Computed values

Ca5Ga (space group P4/mmm), (110) surface, 5.3 Å film
functional: vdW-DF3-opt2
remark: doubtful: it includes the strain energy of another functional's geometry
specific surface energy: 0.6 J/m2